Computed values

clean TiN (100) facet, reaction GaCl3 → GaCl2* + Cl*, 1.16 nm² cell, gas at 10 Pa
functional: transition-state theory on optB88-vdW//r²SCAN+rVV10
remark: r2SCAN+rVV10 missed its lab check on sticking probabilities; a higher saddle may lie on the way; other bonds change too; the saddle may be that of another motion
log10 k_r (reverse reaction, k_r in s⁻¹) at 250 °C: 7.5